| formula | symmetry | theory | result |
|---|---|---|---|
| LiMnAlH6 | P21/c, No. 14 | DFT-r2SCAN | average QTAIM atomic volume of Li 3.8 Å3; average QTAIM atomic volume of Mn 11.4 Å3; average QTAIM atomic volume of Al 4.5 Å3; average QTAIM atomic volume of H 8.6 Å3 |
| Sr3Pd3In8 | C2/m | DFT-r2SCAN | average QTAIM atomic volume of Sr 19.6 Å3; average QTAIM atomic volume of Pd 25.3 Å3; average QTAIM atomic volume of In 26.0 Å3 |
| HfCo4Cu | F-43m, No. 216 | DFT-r2SCAN | average QTAIM atomic volume of Hf 12.9 Å3; average QTAIM atomic volume of Co 12.4 Å3; average QTAIM atomic volume of Cu 13.1 Å3 |
| BaIrZn2Al | P4/mmm, No. 123 | DFT-r2SCAN | average QTAIM atomic volume of Ba 27.7 Å3; average QTAIM atomic volume of Ir 34.5 Å3; average QTAIM atomic volume of Zn 19.8 Å3; average QTAIM atomic volume of Al 13.2 Å3 |
| Y2CoRhAl | Imm2, No. 44 | DFT-r2SCAN | average QTAIM atomic volume of Y 16.0 Å3; average QTAIM atomic volume of Co 23.6 Å3; average QTAIM atomic volume of Rh 28.2 Å3; average QTAIM atomic volume of Al 13.3 Å3 |
| BaIrIn6 | P4/mmm, No. 123 | DFT-r2SCAN | average QTAIM atomic volume of Ba 29.0 Å3; average QTAIM atomic volume of Ir 26.2 Å3; average QTAIM atomic volume of In 25.8 Å3 |
| MgHfPdAg | F-43m, No. 216 | DFT-r2SCAN | average QTAIM atomic volume of Mg 5.8 Å3; average QTAIM atomic volume of Hf 14.9 Å3; average QTAIM atomic volume of Pd 26.2 Å3; average QTAIM atomic volume of Ag 24.2 Å3 |
| SrPd2Sb | Pna21, No. 33 | DFT-r2SCAN | average QTAIM atomic volume of Sr 18.8 Å3; average QTAIM atomic volume of Pd 22.6 Å3; average QTAIM atomic volume of Sb 25.3 Å3 |
| LaMnSe3 | Pnma | DFT-r2SCAN | average QTAIM atomic volume of La 21.1 Å3; average QTAIM atomic volume of Mn 11.5 Å3; average QTAIM atomic volume of Se 27.8 Å3 |
| Pb2RuCl8 | C2/m, No. 12 | r²SCAN+rVV10 | average QTAIM atomic volume of Pb 23.4 Å3; average QTAIM atomic volume of Ru 12.5 Å3; average QTAIM atomic volume of Cl 29.2 Å3 |
| YRh3Ge2 | Imma, No. 74 | DFT-r2SCAN | average QTAIM atomic volume of Y 15.8 Å3; average QTAIM atomic volume of Rh 18.7 Å3; average QTAIM atomic volume of Ge 14.1 Å3 |
| Na3Li2TlI6 | C2/m, No. 12 | r²SCAN+rVV10 | average QTAIM atomic volume of Na 10.3 Å3; average QTAIM atomic volume of Li 4.6 Å3; average QTAIM atomic volume of Tl 30.5 Å3; average QTAIM atomic volume of I 53.7 Å3 |
| tetragonal YOF | P4/nmm | DFT-r2SCAN | average QTAIM atomic volume of Y 13.0 Å3; average QTAIM atomic volume of O 12.7 Å3; average QTAIM atomic volume of F 15.4 Å3 |
| La2AgZn3Ge4 | P-4m2, No. 115 | DFT-r2SCAN | average QTAIM atomic volume of La 22.8 Å3; average QTAIM atomic volume of Ag 20.2 Å3; average QTAIM atomic volume of Zn 15.5 Å3; average QTAIM atomic volume of Ge 22.3 Å3 |
| Ti3TaCo4 | R-3m, No. 166 | DFT-r2SCAN | average QTAIM atomic volume of Ti 9.9 Å3; average QTAIM atomic volume of Ta 15.2 Å3; average QTAIM atomic volume of Co 16.1 Å3 |
| Ba3BiI3 | Pm-3m, No. 221 | r²SCAN+rVV10 | average QTAIM atomic volume of Ba 30.6 Å3; average QTAIM atomic volume of Bi 64.7 Å3; average QTAIM atomic volume of I 59.4 Å3 |
| LaSc2Ga3 | P4/mmm, No. 123 | DFT-r2SCAN | average QTAIM atomic volume of La 23.7 Å3; average QTAIM atomic volume of Sc 12.4 Å3; average QTAIM atomic volume of Ga 26.0 Å3 |
| Mg2AgAu4Zn | P4/mmm | DFT-r2SCAN | average QTAIM atomic volume of Mg 5.6 Å3; average QTAIM atomic volume of Ag 17.4 Å3; average QTAIM atomic volume of Au 23.7 Å3; average QTAIM atomic volume of Zn 12.2 Å3 |
| Pd3Se2S | P42/mbc, No. 135 | DFT-r2SCAN | average QTAIM atomic volume of Pd 18.5 Å3; average QTAIM atomic volume of Se 20.6 Å3; average QTAIM atomic volume of S 18.3 Å3 |
| LiCo2P3O10 | P21/m, No. 11 | r²SCAN+U | average QTAIM atomic volume of Li 3.5 Å3; average QTAIM atomic volume of Co 9.4 Å3; average QTAIM atomic volume of P 2.8 Å3; average QTAIM atomic volume of O 14.3 Å3 |
| LiAu6In | P-6m2, No. 187 | DFT-r2SCAN | average QTAIM atomic volume of Li 3.5 Å3; average QTAIM atomic volume of Au 20.3 Å3; average QTAIM atomic volume of In 14.5 Å3 |
| K2Ga4O7 | P-31m, No. 162 | DFT-r2SCAN | average QTAIM atomic volume of K 16.3 Å3; average QTAIM atomic volume of Ga 7.7 Å3; average QTAIM atomic volume of O 13.0 Å3 |
| RaVS3 | Cmc21 | DFT-r2SCAN | average QTAIM atomic volume of Ra 30.2 Å3; average QTAIM atomic volume of V 9.2 Å3; average QTAIM atomic volume of S 27.4 Å3 |
| CeHfFe2H6 | R-3m | DFT-r2SCAN | average QTAIM atomic volume of Ce 18.7 Å3; average QTAIM atomic volume of Hf 12.5 Å3; average QTAIM atomic volume of Fe 14.3 Å3; average QTAIM atomic volume of H 5.7 Å3 |